Computed values

r2SCAN+rVV10 predicts that adsorbed SOCl2 on amorphous SiO2 at an OH coverage of 4.1 groups per nm² (coverage 0.69 per nm², intact) (remark: this method missed its lab check; one small patch, and a learned potential made the glass; the surface is metastable, as it has a lower form) has an adsorption energy (negative if bound) of -0.70 eV.